Computed values

With r2SCAN+rVV10, we obtain for wurtzite Al0.75Sc0.25N with Ca on 2.08% of the cation sites and Si on 2.08% of the cation sites (stress-free, one quasi-random Al34Sc12SiCaN48 cell) a mean BEC of Si perpendicular to c of 3.22 e, a mean transverse (Born) effective charge Z*_T of Si for displacement and polarization along c of 3.35 e, a mean BEC of N perpendicular to c of -2.71 e and a mean transverse (Born) effective charge Z*_T of N for displacement and polarization along c of -2.86 e. With RPBE//rev-vdW-DF2, we obtain for breakdown of Ti(NH)Br already adsorbed on N/Ti-terminated TiN(100) into TiBr* and NH* (remark: this method puts whole depositions too far uphill) a ΔE_r (each adsorbed species calculated separately) of 2.23 eV. With r2SCAN+rVV10 on rescaled rev-vdW-DF2 geometries, we obtain for Sn in place of one Ir atom 4.4 Å below the Al/Ir-terminated IrAl(110) surface (remark: the same calculation in rev-vdW-DF2 missed its lab check on pure metals) a substitution energy referenced to solid α-Sn and solid Ir of 4.32 eV. With ωB97M-V//ωB97X-D3(BJ), we obtain for gaseous Ni(CO)2(NMe3) (name: dicarbonyl(trimethylamine)nickel) a cation relaxation energy (E_relaxed − E_neutral geometry) of -0.66 eV. Calculations on the electron-induced dipolar dissociation of gaseous ZnCl(OH) into ZnCl⁺ and OH⁻ with PBE0-D3(BJ)//ωB97X-D3(BJ) (remark: not checked against measurements) yield a thermochemical onset at 0 K of 11.36 eV. Calculations on Ti on B's site in BN (F-43m) (charge +1, no free-carrier scattering, 1e20 defects/cm³) with HSE06 (partly with r2SCAN force constants) + T-matrix and Boltzmann transport (remark: the same calculation in r2SCAN missed its lab check on dopants that give free carriers; the defect's scattering is probably a little low; from a small supercell, whose images affect the defect strongly) yield a phonon thermal conductivity at room temperature with mean free paths limited to 20 nm by boundary scattering of 56.6 W/m-K, a phonon thermal conductivity at room temperature with mean free paths limited to 100 nm by boundary scattering of 133 W/m-K and a phonon thermal conductivity at room temperature with mean free paths limited to 1000 nm by boundary scattering of 221 W/m-K. Calculations on the second intermediate in the aqueous cleavage of the Si-O bond of Si(OSiH3)(OH)2-OSiH3 (a cluster model of SiO2) by water (helped by HF) (3 further explicit waters, etchant at 1 mol/L, associative path; at this point: adduct) with B3LYP-D4/C-PCM yield a silicon–oxygen separation along the bond to the leaving group of 1.649 Å. With r2SCAN meta-GGA, we obtain for the H₂ interstitial in amorphous Ga-Zn oxide with a cation ratio of Ga:Zn = 2:1 (Fermi level at the bottom of the conduction band, with H₂ gas as the reference state) (remark: a learned potential made the glass; not checked against measurements) a standard deviation in the energy of formation of non-dissociated H₂ across sites adjoining voids (net charge 0) of 0.09 eV. With rev-vdW-DF2 on r2SCAN+rVV10 geometries, we obtain for single Ga atom on unsupported 1H-phase WS₂ monolayer with a W vacancy and three of the S atoms bonded to it also missing, cut from the upper face (remark: the same calculation in r2SCAN+rVV10 missed its lab check) a depth of the deepest binding site below the free-atom energy (positive if bound) of 2.68 eV, an energy at the top of the pass-through barrier, relative to the atom far from the sheet of -1.97 eV, an energy of the most strongly bound site measured from the adatom state on the pristine sheet of -1.79 eV and an energy relative to an adatom on the pristine sheet at the transition state for passing through of -1.09 eV. Calculations on an O atom (neighbours In at 2.09 Å (which has 6 O), In at 2.11 Å (6 O), In at 2.24 Å (6 O), In at 2.25 Å (6 O)) in amorphous In-Ga-Zn-O (In:Ga:Zn = 5:1:3) (non-defective cell, melt-quench realization 1, spectrum broadened by 1 eV, photon energies calibrated using the experimental ZnO peak) with LAK with a full core hole on r2SCAN geometries (remark: not checked against measurements; a learned potential made the glass) yield an oxygen K-edge photoabsorption cross section at peak 1 of 3 of 1.02 Mb, an oxygen K-edge photoabsorption cross section at peak 2 of 3 of 0.68 Mb and a photoabsorption cross-section σ at the 3rd of 3 O K-edge peaks of 0.70 Mb. With r2SCAN + Kubo-Greenwood on PBEsol geometries, we obtain for randomly distributed substitutional B on C sites in cubic TaC (No. 225) (6% of C sites, equivalent to 2.9 per 100 total lattice sites, no thermal vibrations, isotropic average) (remark: not checked against measurements; the extrapolation to zero broadening is over 20% unsure) a residual resistivity ρ_0 of 1.8 μΩ-cm and a ratio of residual resistivity ρ_0 to defect content of 0.62 μΩ cm per % of sites. Calculations on isolated Ni adatom on an unsupported 1T-ZrS₂ monolayer with rev-vdW-DF2 (remark: not checked against measurements) yield a binding energy of the free neutral atom to the sheet (positive if bound) of 4.72 eV.